First-principles data

Within RPBE at r2SCAN's lattice, a nitrogen-for-silicon substitution in zinc-blende Si₀.₅Ge₀.₅ (ordered alloy, q = 0, Td) (remark: the cell may be too small; may depend on the cell's size and k-points) is found to have an average N–Ge bond length over 4 bonds to the defect N of 2.145 angstrom.